{"formula": "B20 RuGe", "sg": "P213", "case": "silicon-on-ruthenium substitution (SiRu), 1 in 16", "xc": "GGA-PBEsol", "substitutional energy [eV]": 1.52}
{"formula": "ZrLi2Cs2Se4", "sg": "C222", "case": "neutral vacancy on the lithium sublattice (VLi) (site 2 of 2), 36-atom cell, from the pure elements", "xc": "r²SCAN+SOC", "remark": "doubtful: it includes the strain energy of another functional's geometry", "formation enthalpy [eV]": 3.31}
{"formula": "(001) GaPd6Ca2 surface", "sg": "C2/m", "case": "11.7 Å film", "xc": "r²SCAN+D3(BJ)-ATM", "work function φ [eV]": 4.81}
{"formula": "ScCuSeS", "sg": "Cm", "xc": "GGA-PBEsol", "ε(0)": 21.4}
{"formula": "SnSrNa2I6", "sg": "R3", "case": "selenium-on-iodine substitution (SeI) (site 1 of 2), 1 in 18", "xc": "r²SCAN", "total magnetic moment per cell [Bohr magnetons]": 1, "largest local spin magnetic moment μ_spin [Bohr magnetons]": 0.198}
{"formula": "Bi4Ir4Te3S", "sg": "R3", "xc": "HSE", "volume per atom [Å^3/atom]": 22.3}
{"formula": "(10-10) Sn3Mg6Ba2 surface", "sg": "P-62m", "case": "15.1 Å film", "xc": "MVS", "density of electronic states g(E) within roughly 0.2 eV on either side of the Fermi level [states/eV per atom]": 0.277}
{"formula": "La5Pt2Sn", "sg": "Fmmm", "case": "neutral Sn-on-Pt antisite (site 2 of 2), 32-atom cell, from the pure elements", "xc": "HSE", "remark": "doubtful: it includes the strain energy of another functional's geometry", "formation enthalpy [eV]": 0.95}
{"formula": "InB4P5", "sg": "Cm", "case": "neutral vacancy on the phosphorus sublattice (VP) (next to 3 B), 30-atom cell, from the pure elements", "xc": "HSE", "remark": "doubtful: it includes the strain energy of another functional's geometry", "formation enthalpy [eV]": 2.08}
{"formula": "(100) Co2Ge surface", "sg": "Pnma", "case": "7.4 Å film", "xc": "GGA-PBEsol", "density of electronic states g(E) within roughly 0.2 eV on either side of the Fermi level [states/eV per atom]": 1.273, "near-E_F spin polarization [%]": -60.55, "largest local spin magnetic moment μ_spin [Bohr magnetons]": 1.392}
{"formula": "Sn4Bi2P", "sg": "R-3m", "xc": "TM", "density of electronic states g(E) within roughly 0.2 eV on either side of the Fermi level [states/eV per atom]": 0.456}
{"formula": "Ga4In2Te3Se3", "sg": "Cm", "xc": "HSE06+D3(BJ)", "computed lowest direct band-gap energy E_dir [eV]": 1.574}
{"formula": "Pt2RuTa", "sg": "P4/mmm", "xc": "GGA-PBEsol", "density of electronic states g(E) within roughly 0.4 eV on either side of the Fermi level [states/eV per atom]": 0.521}
{"formula": "W2Ga2Al7", "case": "(010) film, about 12 Å thick (on the ordered crystal's own axes), with Pb for the outermost Ga", "xc": "GGA-PBEsol", "density of electronic states g(E) within roughly 0.2 eV on either side of the Fermi level [states/eV per atom]": 0.460}
{"formula": "CdMgZn2S3Se", "sg": "Pm", "xc": "r²SCAN", "bulk modulus B [GPa]": 66}
{"formula": "VPt7", "sg": "I4/mmm", "case": "(100) surface, 7.8 Å film", "xc": "r²SCAN", "surface energy γ [J m⁻²]": 2.18}